Simulation summary

With r2SCAN meta-GGA, we obtain for decohesion at a (111) layer of carbon atoms substituting for silicon in cubic CoSi2 [No. 225] (fluorite (C1) structure, 2.05 C atoms/nm², i.e. 1 per 4 primitive cells of the cleavage plane, no net charge in the cell, fracture between atomic planes separated by 1.53 Å, both surfaces terminated by Si) (remark: not checked against measurements; r2SCAN probably overstates the clean faces' magnetism) a change in relaxed cleavage energy per carbon atom (energy of segregation from the crystal to the cleaved surface, negative means embrittlement) of -0.83 eV, a relative change in relaxed cleavage energy compared with the pristine crystal of -8.1 % and a relaxed work of separation W_sep (both surfaces combined) of 3.09 J/m^2.